At the DFT-r2SCAN level, H at an interstitial site in amorphous In-Sn oxide (In:Sn = 5:1 at. ratio) (155-atom sample no. 3, Fermi level at the conduction band minimum, against ½H2) (remark: a learned potential made the glass; the activation energy is too high, to judge by measurements on In-Ga-Zn oxides) shows an E_form,min + E_mig (long-range), charge +1 of -0.43 eV.
At the r²SCAN on r²SCAN+rVV10 geometries level, a Cl atom (bonded to Si, and to Ir of the surface) of intact adsorbed SiCl2 on uncovered (111) face of iridium (coverage 0.98 per nm²) (remark: at best metastable, as a reacted form is lower) shows a Q_Bader of Cl (ground state) of -0.63 e, a final-state partial charge on Cl from Bader analysis, including the charge of the core hole of -0.07 e and an extra electrons in the adsorbate's Bader volumes with the core hole relative to the ground state (overestimate of charge transfer) of 0.73.
According to optB88-vdW on rev-vdW-DF2 geometries, an ordered monolayer of the phosphonic acid C12H27O3P (R-PO(OH)2 → RPO3H* + ½ H2, R = dodecyl) on clean Cu(110) single-crystal surface (remark: not checked against measurements; a thicker slab binds a little more weakly; a small difference, which magnifies errors) has a differential reaction energy per molecule from 3.19 to 3.72 molecules/nm² (negative = favorable) of -4.5 eV and a differential reaction energy per molecule from 3.72 to 4.46 molecules/nm² (negative = favorable) of -4.0 eV.
According to detailed balance with unit sticking on RPBE//rev-vdW-DF2, Al(CH₃CH(CH₂)CH₃)Br₂* on D0₂₃-ZrAl₃(110) (Al-terminated) (remark: the same calculation in rev-vdW-DF2 missed its lab check on binding energies) has a desorption rate constant at 200 °C, log10(k/s⁻¹) of 8.2, a desorption rate constant at 300 °C, log10(k/s⁻¹) of 9.9 and a desorption rate constant at 400 °C, log10(k/s⁻¹) of 11.0.
At the DFT-HSE06 level, Si on Hf's site near the interface of HfO2 on Si(001) (6.2 Å into the amorphous HfO2 from interface 1, the upper (001) face of Si against HfO2, at a site bonded to 6 O) (remark: one site in one model) shows a net spin magnetic moment in charge state 0 of 0.00 μB, a length of the shortest bond formed by the Si atom, with O, charge state 0 of 1.603 Å and a net atomic charge on the Si atom from IAO population analysis, charge state 0 of 1.67 e.
According to DFT-HSE06, a Si vacancy near the interface of a HfO₂/SiO₂ bilayer on Si₀.₇₅Ge₀.₂₅(001) strained to match Si (1.6 Å into the Si0.75Ge0.25 from interface 4, the lower (001) face of Si0.75Ge0.25 against SiO2, at a site bonded to 4 Si) (remark: one site in one model; one charge is only metastable; the defect moves or rebonds away from this site; includes a wider rearrangement of the stack; not converged with the cell's size; this method missed its lab check) has a thermodynamic charge transition level ε(+2/0) referenced to the Si₀.₇₅Ge₀.₂₅ valence band maximum of -0.30 eV, an EC − Et (+2/0, Si₀.₇₅Ge₀.₂₅) of 1.22 eV, a (+2/0) charge transition level above the VBM of amorphous HfO₂ of 3.20 eV, an energy from the +2/0 transition level up to the amorphous HfO₂ CBM of 2.36 eV, a (+2/0) charge transition level above the VBM of amorphous SiO₂ of 3.76 eV and an energy from the +2/0 transition level up to the amorphous SiO₂ CBM of 3.71 eV.
At the r²SCAN with semicore states level, a Ga atom (bonded to 4 O at 1.84 to 1.89 Å) in amorphous mixed oxide of indium, gallium and zinc in the atomic proportions 2:1:3 (defect-free, quenched sample 4) (remark: such values missed their lab check; a learned potential made the glass) shows a ⁷¹Ga C_Q of -18.9 MHz.
At the r²SCAN+rVV10 level, the band of the Si-O stretch of OH bonded to Si (mixed with the symmetric N-C stretch of CH3 bonded to N; the higher in wavenumber of 2 such; one mode per cell) at the reacting site before the step O-Mo(NMe2)3* → O-MoH(NMe2)2* + MeN=CH2 (earlier: Mo(NMe2)4 binds at O-H and loses NMe2 as HNMe2) on α-cristobalite SiO₂(101) surface with 4.9 single silanol groups per nm² (1.6 nm² cell) shows an average length of the stretching bonds of 1.615 Å, a longitudinal Cartesian force constant between the bonded atoms of 27.1 eV/Å² and a proportion of the band due to the named motion of 50 %.
At the rev-vdW-DF2 level, the reaction Ti(N(CH3)2)4(g) + 2/3 Si3H8(g) → TiSi2(s) + 2 HN(CH3)2(g) + 2 CH3NCH2(g) + 8/3 H2(g) (remark: this method missed its lab check, putting depositions too far uphill) shows an electronic energy change of the reaction, ΔE of 2.00 eV, a ΔG at 200 °C with each gas at 1 bar of -1.23 eV, a ΔG at 300 °C with each gas at 1 bar of -1.85 eV and a ΔG at 400 °C with each gas at 1 bar of -2.47 eV.
At the PBEsol on r²SCAN geometries level, a Na_{Al} center in Mo₃Al (Pm-3n) (rich limits set by the pure elements or spontaneous vacancies, ignoring other compounds) (remark: not checked against measurements) shows a solution energy of Na under Mo-rich conditions, relative to bulk Na of 3.65 eV and a solution energy of Na under Al-rich conditions, relative to bulk Na of 4.61 eV.
At the PBEsol on HSE06 geometries level, the (Sn_{Ga}–Li_{Ga}) defect complex in wurtzite GaN (P6₃mc) (charge 0, spin 1/2, about C1 symmetry, nucleus: Ga with 4 N at 1.94 to 1.95 Å, 3.51 Å from the atom with the most spin) shows a CQ(⁶⁹Ga) of 1.06 MHz and a net unpaired spin inside the atomic Voronoi polyhedron of -0.001 electrons.
According to DFT-r2SCAN, an O atom (bonded to 4 In; 2.58 Å from the defect) at an O vacancy holding two H (charge 0; as two H on metals; the missing O was bonded to 4 In; nearest metals In at 1.9 Å, In at 2.1 Å, In at 2.4 Å, In at 2.6 Å and In at 3.4 Å) in amorphous In-Zn oxide (In:Zn = 2:1) (remark: such values missed their lab check; a learned potential made the glass) has an electric quadrupole coupling constant C_Q of the O-17 nucleus of 1.81 MHz and an electric-field-gradient (EFG) asymmetry η of 0.44.
According to PBEsol on rescaled r²SCAN geometries, HfB2 (P6/mmm) has a formation energy from the elements of -1.08 eV/atom. In the lab, it shows a formation enthalpy of -336.6 kJ/mol, or -1.163 eV/atom (hexagonal, 298 K).
At the PBE0-D3(BJ)//ωB97X-D3(BJ) level, the gas-phase oxidative addition RhCl(CO) + HBr → RhHBrCl(CO) (remark: the same calculation in ωB97M-V missed its lab check on activation energies) shows an enthalpy of activation at 298 K (triplet pathway, from separated reactants) of 1.9 kJ mol⁻¹.
At the DD-r²SCAN level, a Te_{O} center in bixbyite In₂O₃ (Ia-3) (net spin 0 μB at charge +4 and 1 μB at charge +3) (remark: it has rearranged away from the named sites; one charge is never the lowest (negative U); such values missed their lab check) shows an E_rel (q = +4, from the q = +3 geometry) of 1.32 eV, a Huang-Rhys parameter for charge state +4, from the relaxed geometry of charge state +3 of 53, a ħω_eff, charge state q = +4, along the +4/+3 configuration coordinate of 22 meV and a ħω_eff, charge state q = +3, along the +4/+3 configuration coordinate of 22 meV.
At the r²SCAN+rVV10//rev-vdW-DF2 level, solid Pt(C8H8F6NO2)2 (C8H8F6NO2 has SMILES COCCN=C(C=C([O-])C(F)(F)F)C(F)(F)F) (molecular crystal, space group P-1, 2 formula units per primitive cell, hypothetical packing copied from the Pd analogue, an ordered model of a disordered crystal) (remark: the same calculation in rev-vdW-DF2 missed its lab check on differences between like compounds) shows a subl. enthalpy (298 K) of 163.7 kJ mol⁻¹.
At the r²SCAN molecular dynamics level, one impact of a neutral 25 eV Ne atom on p(2×2)-reconstructed clean Si(100) with buckled dimers (incident along the normal, aimed at a point 0.1 Å from the highest Si atom, on a line that passes 0.10 Å from Si at the top and 1.82 Å from Si 1.4 Å below the top, slab at 0 K, depths below the host's highest atom, negative above it) (remark: the slab is thin for this impact; one trajectory, not a mean) shows a projectile depth after 0.8 fs of -3.27 Å, a projectile depth after 5.1 fs of -2.62 Å, a projectile depth after 9.3 fs of -1.97 Å, a projectile depth after 13.8 fs of -1.33 Å, a projectile depth after 17.1 fs of -0.98 Å and a projectile depth after 29.6 fs of -0.98 Å.
According to optB88-vdW//rev-vdW-DF2, H₂O* on Al/Co-terminated CoAl(110) precovered with 6.6 AlCl/nm² (0.91 nm² cell) (remark: the same calculation in rev-vdW-DF2 missed its lab check on clean surfaces; an adsorbed state may be short-lived) has a chemisorption or physisorption energy (negative if bound) of -0.37 eV and a shift in adsorption energy vs. the clean surface (positive if weaker) of 0.10 eV.
According to PBE0-D3(BJ)/SMD//B3LYP-D4, the breaking of the Si-N bond by HF₂⁻(aq) in SiN_x modeled as the cluster Si(NH₂)₂(OH)-NHSiH₃ (6 further explicit waters, etchant at 1 mol/L, associative path) (remark: this method missed its lab check; the change with temperature is unreliable; probably overstates the barrier, as another protonated group would leave first; a lower path may exist; ωB97M-V's Si-N barriers are far below those from measured etch rates) has a log10 of the reaction rate per bond in 1/s from the Eyring equation at 80 °C with 1 M etchant of 4.1.
According to DFT-PBEsol, Ca transport along the Σ11 (113)/[1-10] symmetric tilt grain boundary in face-centred cubic Rh (remark: the same calculation in r2SCAN missed its lab check) has a migration barrier of the Ca_Rh–V_Rh complex in the [1-10] direction of 2.64 eV and a migration barrier of the Ca_Rh–V_Rh complex in the [33-2] direction of 3.26 eV.
According to DFT-PBEsol, AlN (wurtzite), Ca content 16.7% and Si content 16.7% of cation sites ((0001) film at +2% biaxial strain, one quasi-random Al32Ca8Si8N48 cell, uniform polarization reversal through the layered hexagonal structure) (remark: not checked against measurements) has a ferroelectric switching barrier of 319.1 meV per formula unit, a total energy change on polarization reversal with the dopant configuration frozen of -5.7 meV per formula unit and a ferroelectric polarization Ps along c, half of the total reversal 2P_s of 117.5 μC cm⁻².
According to r²SCAN ΔSCF on r²SCAN+rVV10 geometries, an O atom (in HO2; bonded to O, and to 3 La of the surface) of the adsorbed product of the step OH* + H2O2 → OOH* + H2O on hydroxylated (0001) slab of hexagonal La₂O₃ (OH coverage: 10.0 nm⁻²) (coverage 0.83 per nm²) (remark: its lab check passed, but had no case like this; one of several forms of this termination; the surface is metastable, as it has a lower form; the substrate's O line converged slowly; the product may have lower forms; a little less sure, as it converged slowly) has an O 1s binding energy shift relative to the substrate peak of 3.12 eV and a screening component of the substrate-referenced oxygen 1s binding-energy shift of 0.97 eV.
At the PBEsol ΔSCF on r²SCAN geometries level, a vacancy of Ga next to a vacancy of P in zinc-blende GaP (F-43m) (charge 0, atom: P with 3 Ga at 2.31 to 2.33 Å, 2.1 Å from the defect) (remark: such values missed their lab check, which had only other elements; one k-point can split like atoms by about 0.3 eV) shows a P 2p binding energy shift with respect to the pristine bulk of -0.83 eV.
According to PBEsol + defect scattering theory, the (V_{Zr}–Nᵢ) defect complex in Zr₄Al₃ (P6/mmm) (vacancy on the 2d Zr site) (remark: not checked against measurements; probably only metastable against splitting into two defects) has an orientationally averaged specific residual resistivity (dilute limit) of 56.9 μΩ cm per at.%.
At the HSE06 on r²SCAN geometries level, a Ga atom (bonded to 5 O; 2.53 Å from the defect) at an O vacancy (charge +2; the missing O was bonded to 1 In and 2 Ga; nearest metals Ga at 2.5 Å, In at 2.7 Å, In at 3.4 Å, Ga at 3.6 Å and Ga at 3.7 Å) in amorphous In-Ga oxide (In:Ga = 1:5) (remark: such values missed their lab check; a learned potential made the glass; includes a lasting rearrangement of the glass) shows a ⁷¹Ga C_Q of 35.4 MHz.
According to LAK on r²SCAN geometries, 4H-SiC (P63mc) with Ti on 6.25% of the C sites (3.0×10²¹ cm⁻³) (periodic array of neutral dopants, site beside 4 Si (quasi-cubic), at the undoped r2SCAN lattice, site symmetry m, no spin-orbit coupling) (remark: not checked against measurements; the structure may be peculiar to so small a cell) has a computed mean energy of the second-lowest Ti d level in the gap (above the valence band edge) of 2.10 eV, a computed bottom of the second-lowest Ti d level in the gap (above the valence band edge) of 1.65 eV, a computed top of the second-lowest Ti d level in the gap (above the valence band edge) of 2.74 eV, a filling of the second-lowest Ti d level in the gap of 100 % and a share on Ti of the second-lowest Ti d level in the gap of 51 %.
At the LDA + Kubo-Greenwood on PBEsol geometries level, a random distribution of silicon vacancies in Co₂Si (Pnma) (12.0 per 100 lattice sites, or 36% of the Si sites, begun with parallel moments, atoms at rest, averaged over directions, two spin channels in parallel) (remark: may be somewhat high, as the method gives the perfect crystal a resistivity too; spin mixing could raise it; unreliable and perhaps mostly an artifact, as the method gives even the perfect crystal a sizable resistivity; the host has few or slow carriers, so it may be off severalfold; any ferromagnetism of this host is weak, and may not be real; the lattice partly rebuilt itself on relaxing; a cell changed shape, which a film might not allow; not fully relaxed) shows a ρ_res of 124 uOhm cm and a specific residual resistivity of the defects ρ0/c of 10 μΩ cm per % of sites.
According to DFT-HSE06, the (F_{O}–F_{O}) defect complex in HfZrO₄ (Pc) (polar orthorhombic phase, Hf and Zr in alternate (001) planes, charge -1, spin 1/2, on the O site with 1 Hf and 2 Zr at a mean 2.11 Å and the O site with 1 Hf and 2 Zr at a mean 2.11 Å, about C1 symmetry, nucleus: O with 2 Hf at 2.04 to 2.07 Å and 2 Zr at 2.18 to 2.83 Å, 2.18 Å from the atom with the most spin) (remark: this charge is never the stable one) has a PAW-sphere p spin population of the atom of 0.019 electrons.
According to DFT-HSE06, the (Hᵢ–N_{O}) defect complex in zincite (ZnO) (net spin 1 μB at charge +3 and 0 μB at charge +2) (remark: one charge is never the lowest (negative U); the pair isn't bound at some charges; such values missed their lab check) has a FWHM at 0 K of the luminescence from electron capture by a centre of charge +3 of 0.53 eV.
At the DFT-r2SCAN level, a Be_{Si} center in Ni₃Si (Pm-3m) (remark: not checked against measurements) shows a Be impurity formation energy, referenced to bulk Be and bulk Si of 1.14 eV.
According to DFT-r2SCAN, H at an interstitial site in amorphous Sn-Zn oxide (Sn:Zn = 1:1 at. ratio) (charge 0, with H bonded to Zn at 1.89 Å, Sn at 1.96 Å, and 2.34 Å from the nearest O) (remark: a learned potential made the glass) has a net Bader charge of H of -0.18 e.
According to DFT-HSE06, a near-interface Ga dangling bond (3 × N back bonds) with OH added, SiO₂ on polar Al₀.₂₅Ga₀.₇₅N faces (0.5 Å into the Al0.25Ga0.75N from interface 1, the metal face, (0001), of Al0.25Ga0.75N against SiO2) (remark: one site in one model; the site was built around H, so may be tight; a lower structure may be missing; the passivant also bonds to other atoms; not checked against measurements) has a passivation energy relative to molecular O₂ and H₂, EF at Al₀.₂₅Ga₀.₇₅N mid-gap, negative when exothermic of -3.57 eV and a passivation energy E_pass (H₂O in, 1/2 H₂ out, negative = exothermic) at midgap Fermi level of Al₀.₂₅Ga₀.₇₅N of -0.96 eV.